formula; space group; method; result
C4H6CdO6; P-1; r²SCAN+rVV10; "mean Bader charge (Cd) 1.42 e; mean Bader charge (H) 0.46 e; mean Bader charge (C) 0.83 e; mean Bader charge (O) -1.25 e"
Cu3Au4Al2; C2/m; r2SCAN; "mean Bader charge (Cu) 0.14 e; mean Bader charge (Au) -1.03 e; mean Bader charge (Al) 1.85 e"
Ca2YGaO; P4/mmm; r2SCAN; "mean Bader charge (Ca) 1.29 e; mean Bader charge (Y) 1.51 e; mean Bader charge (Ga) -2.54 e; mean Bader charge (O) -1.56 e"
CdSe; I4/m; r²SCAN+rVV10; "mean Bader charge (Cd) 0.82 e; mean Bader charge (Se) -0.82 e"
Ti2CrIr2AgAl2; P-4m2; r2SCAN; "mean Bader charge (Ti) 1.43 e; mean Bader charge (Cr) 0.09 e; mean Bader charge (Ir) -2.87 e; mean Bader charge (Ag) -0.74 e; mean Bader charge (Al) 1.77 e"
C19H17NS2; P-1; r²SCAN+rVV10; "mean Bader charge (C) 0.01 e; mean Bader charge (H) 0.06 e; mean Bader charge (N) -1.30 e; mean Bader charge (S) 0.07 e"
InGa2Sn2; P4/mbm; r2SCAN; "mean Bader charge (In) 0.19 e; mean Bader charge (Ga) -0.10 e; mean Bader charge (Sn) 0.00 e"
CsAgUSe3; Cmcm; r²SCAN+rVV10; "mean Bader charge (Cs) 0.80 e; mean Bader charge (Ag) 0.17 e; mean Bader charge (U) 1.97 e; mean Bader charge (Se) -0.98 e"